DFT results

formula & space group & method & result \\
\hline
HgCd2S3 & #9 & r2SCAN+rVV10 & electron effective mass along a direction 16° from the reciprocal axis c* 0.12 m₀; effective mass of electrons at an angle of 16° to the crystallographic a axis 0.12 m₀; electron effective mass along b 0.12 m₀ \\
RbGaAs & #12 & r2SCAN+rVV10 & electron effective mass along b 0.14 m₀; effective mass mn* for electrons 3° away from [10−1] 0.27 m₀; effective mass mn* for electrons 15° away from [101] 0.43 m₀ \\
C18H11N3O2 & #1 & r2SCAN+rVV10 & effective mass mn* for electrons 25° away from [1−10] 1.2 m₀; effective mass mn* for electrons 6° away from [110] 4.0 m₀ \\
CsAuThSe3 & #63 & r2SCAN+rVV10 & effective mass of electrons along the crystallographic a axis 0.63 m₀; electron effective mass along b 1.5 m₀; effective mass of electrons along the crystallographic c axis 1.9 m₀ \\
C14H13AgN2O10 & #2 & r2SCAN+rVV10 & electron effective mass along b 2.8 m₀ \\
Ga5I4Br & #79 & r2SCAN+rVV10 & electron effective mass in the ab plane 0.32 m₀; effective mass of electrons along the crystallographic c axis 0.33 m₀ \\
Rb2InP & Amm2 & r2SCAN+rVV10 & effective mass of electrons along the crystallographic a axis 0.44 m₀; electron effective mass along b 0.97 m₀; effective mass of electrons along the crystallographic c axis 16 m₀ \\
C11H14N4 & #2 & r2SCAN+rVV10 & conduction-band effective mass 6° off the bc-plane normal 13 m₀; effective mass mn* for electrons 7° away from [01−1] 20 m₀; effective mass mn* for electrons 2° away from [011] 24 m₀ \\
MgIn2GeN4 & #121 & DFT-r2SCAN & electron effective mass in the ab plane 0.14 m₀; effective mass of electrons along the crystallographic c axis 0.17 m₀ \\
Sc3TeCl7 & #156 & r2SCAN+rVV10 & electron effective mass in the ab plane 1.5 m₀ \\
C11H16N4O5 & #4 & r2SCAN+rVV10 & effective mass of electrons along the crystallographic a axis 2.3 m₀ \\
AgScSi2O6 & #15 & DFT-r2SCAN & effective mass mn* for electrons 28° away from [101] 0.45 m₀; effective mass mn* for electrons 6° away from [10−1] 0.53 m₀; electron effective mass along b 0.55 m₀ \\
Ca2CrRuO6 & #12 & r2SCAN+U & conduction-band effective mass 4° off the bc-plane normal 0.74 m₀; effective electron mass at 4° to the c direction 1.9 m₀; electron effective mass along b 2.1 m₀ \\
BaSr2(BO3)2 & #12 & DFT-r2SCAN & electron effective mass along b 0.53 m₀; electron effective mass along a direction 2° from the reciprocal axis c* 0.57 m₀; effective mass of electrons at an angle of 2° to the crystallographic a axis 1.3 m₀ \\
KPdPS4 & #136 & r2SCAN+rVV10 & electron effective mass in the ab plane 0.59 m₀; effective mass of electrons along the crystallographic c axis 3.0 m₀ \\
KLiIBr & #156 & r2SCAN+rVV10 & electron effective mass in the ab plane 0.35 m₀; effective mass of electrons along the crystallographic c axis 0.46 m₀ \\
ZnCoO(PO4) & P-1 & r2SCAN+U & electron effective mass along [11−1] 1.3 m₀; effective mass mn* for electrons 3° away from [111] 6.5 m₀ \\
Rb2NaBi & #194 & r2SCAN+rVV10 & electron effective mass in the ab plane 0.10 m₀; effective mass of electrons along the crystallographic c axis 0.15 m₀ \\
C10H13BiI2O2 & C2/c & r2SCAN+rVV10 & effective mass of electrons along the crystallographic c axis 2.9 m₀; electron effective mass along b 8.4 m₀ \\
Sr2GdTaO6 & C2/m & DFT-r2SCAN & electron effective mass along b 0.46 m₀; effective electron mass at 3° to the c direction 0.58 m₀; conduction-band effective mass 3° off the bc-plane normal 4.2 m₀ \\
Ho3InS6 & #58 & DFT-r2SCAN & effective mass of electrons along the crystallographic c axis 0.32 m₀; effective mass of electrons along the crystallographic a axis 0.60 m₀; electron effective mass along b 1.6 m₀ \\
Ag3RuF7 & #8 & DFT-r2SCAN & conduction-band effective mass 11° off the bc-plane normal 4.4 m₀; electron effective mass along b 6.1 m₀; effective electron mass at 11° to the c direction 9.2 m₀ \\
Na3La2ScSe6 & #12 & r2SCAN+rVV10 & electron effective mass along b 0.59 m₀; effective mass mn* for electrons 9° away from [101] 0.66 m₀; effective mass mn* for electrons 9° away from [10−1] 1.0 m₀ \\
Tc2Br3F3 & #13 & r2SCAN+rVV10 & effective electron mass at 2° to the c direction 29 m₀; conduction-band effective mass 2° off the bc-plane normal 36 m₀ \\